First-principles data

Formula; System; Functional; Remark; log10 of the unblocked reaction probability per gas-surface encounter at 300 °C (no blocking by the layer)
the reaction CH3OH* → CH2OH* + H* on Ru(0001) precovered with 2.0 CH2CHCHCH2 per nm²; 1.02 nm² cell; harmonic transition-state theory on r2SCAN+rVV10//rev-vdW-DF2; "the same calculation in rev-vdW-DF2 missed its lab check on clean surfaces' barriers; any barrier to entering the layer is left out"; -3.5